First-principles data

Within r2SCAN+rVV10, lone W adatom on a suspended 1T-PtSe2 sheet, one layer thick, with a single Pt vacancy (remark: this method missed its lab check; may not be converged; the atom pulls one of the sheet's from its place; a much deeper state that heals the lattice may be missing) is found to have a binding strength at the deepest site, measured from the isolated atom (positive if bound) of 10.55 eV and an energy relative to bulk W at its deepest site of -2.19 eV.